Computed values

## As4 Be1 Cd1 Si2 (I-4, #82), T/K = 300
r²SCAN results
a-axis lattice thermal conductivity: 18 W/(m·K)
b-axis lattice thermal conductivity: 18 W/(m·K)
lattice thermal conductivity along the c axis: 14 W/(m·K)